Computed values

Task: estimate the GGA-PBEsol result for the (010) facet of Cd$_{3}$Mg$_{2}$S$_{2}$Se$_{3}$ (Cm) (4.2 Å thick film).
Answer: surface energy 0.38 J/m2